## monoclinic MgSn$_2$ in C2/m
r2SCAN results
average distance from the Mg site to its 12 nearest neighbors: 3.242 angstrom